Fe10Mo2Dy in Immm, no. 71, (1 1 2)-oriented surface | DFT (r2SCAN) | specific surface energy: 2.41 J m⁻²
ScAgS2 in C2, no. 5, (1 1 1)-oriented surface | DFT (r2SCAN) (remark: may be polar) | specific surface energy: 0.50 J m⁻²
Nb4RhBa3O15 in P4/mbm, no. 127, (0 0 1)-oriented surface | DFT (r2SCAN) | specific surface energy: 1.03 J m⁻²
Cs4CI3 in R-3m, (12-32) surface | DFT (r2SCAN) | specific surface energy: 0.14 J m⁻²
Ni4ScSi2 in P42/mnm, no. 136, (2 2 1)-oriented surface, nonmagnetic calculation | DFT (r2SCAN) | specific surface energy: 2.01 J m⁻²
Fe24AsSe3S20 in Cmm2, no. 35, (0 0 1)-oriented surface | DFT (r2SCAN) | specific surface energy: 0.04 J m⁻²
InMn2Th2 in Cmmm, no. 65, (0 1 0)-oriented surface | DFT (r2SCAN) | specific surface energy: 1.09 J m⁻²
Fe10Mo2Sm in Immm, no. 71, (0 1 1)-oriented surface | DFT (r2SCAN) | specific surface energy: 2.10 J m⁻²
MnFeCoGe in F-43m, (110) surface | DFT (r2SCAN) | specific surface energy: 1.74 J m⁻²
WRu2Sr4O12 in R-3, no. 148, (0001)-oriented surface | DFT (r2SCAN) | specific surface energy: 0.66 J m⁻²
BiNb6Sb in Fmmm, no. 69, (1 0 0)-oriented surface | DFT (r2SCAN) | specific surface energy: 1.37 J m⁻²
AlMnTa in Cmcm, no. 63, (0 0 1)-oriented surface | DFT (r2SCAN) | specific surface energy: 2.27 J m⁻²